* Nb–Pd pair (neutral atoms, isolated), ΔE = E_pair − ΣE_atom, lowest electronic state identified: scalar-relativistic PBE0 (remark: not checked against measurements) interaction energy (1.3 Å apart) 43.44 eV, interaction energy (1.4 Å apart) 25.83 eV, interaction energy (1.5 Å apart) 14.83 eV, interaction energy (1.6 Å apart) 8.011 eV, interaction energy (1.8 Å apart) 1.263 eV, interaction energy (2 Å apart) -1.243 eV